Computed values

formula & space group & case & functional & remark & result \\
\hline
ordered BiSbSe₁.₅Te₁.₅ & No. 12 & neutral Bi_Se (6-fold site), 30-atom cell & HSE06+D3(BJ) & - & computed widest gap in the density of states around EF 0.286 eV; computed HOMO-LUMO gap 0.000 eV \\
CsSrBi & No. 129 & K_Sr, 1 in 8 & SOGGA11 & doubtful & net spin magnetization integrated over the cell 0.487 Bohr magnetons; max. atomic spin moment ms 0.032 Bohr magnetons \\
Ir5Sn7 & I4mm & - & HSE06 & - & N(E) within ~0.4 eV of EF 0.291 states/eV per atom \\
ordered Ga₀.₈Al₀.₂As₀.₂Sb₀.₈ & No. 8 & (0 1 0) surface plane, 6.4 Å film & HSE06 & - & computed band gap Eg 0.58 eV \\
W₂RuNi & No. 123 & Pd_Ni, 1 in 8 & MACE-MPA-0 (machine-learned potential) & - & substitutional energy 0.20 eV \\
Ti₁₀Ge₇ & No. 162 & Ta_Ti (site 2 of 3), 1 in 20 & r2SCAN & - & N(E) within ~0.4 eV of EF 0.651 states/eV per atom \\
M-yttrium orthotantalate & No. 15 & Ba_Ta, 1 in 4 & r²SCAN+rVV10 & - & net spin magnetization integrated over the cell 3 Bohr magnetons; max. atomic spin moment ms 0.500 Bohr magnetons \\
Zr3NbC4 & Cmmm & B substituting for C (next to 2 Nb and 4 Zr), 12.5% B & PBEsol+DMFT & - & largest local d moment surviving at long times in the paramagnet 0.049 Bohr magnetons; largest instantaneous d-shell magnetic moment 1.640 Bohr magnetons \\